Density: calculated and measured

Pu2C3-type Lu2C3 (I-43d)
- calculated, DFT (r2SCAN): 10.1 g/cm³
- experiment: 9.88 g/cm³ (Pu2C3 type, X-ray density; prepared at 70 kbar, 1300 C, X-ray diffraction)

monoclinic CaC2-II
- calculated, PBE0: 2.2 g/cm³
- calculated, hybrid DFT (HSE06): 2.198 g/cm³
- calculated, DFT-PBEsol: 2.283 g/cm³
- experiment: 2.17 g/cm³ (II, X-ray density)

stannite-type Cu2FeSnSe4
- calculated, DFT (r2SCAN): 5.58 g/cm³
- calculated, DFT-PBE: 5.421 g/cm³
- calculated, DFT-PBEsol: 5.752 g/cm³
- experiment: 5.63 g/cm³ (tetragonal, X-ray density)
- experiment: 5.59 g/cm³ (tetragonal, X-ray density)

β-MoB
- calculated, optB86b-vdW: 8.58 g/cm³
- calculated, DFT-PBEsol: 8.721 g/cm³
- calculated, r2SCAN+rVV10: 8.65 g/cm³
- experiment: 8.4 g/cm³ (β)
- experiment: 8.5 g/cm³ (β, orthorhombic)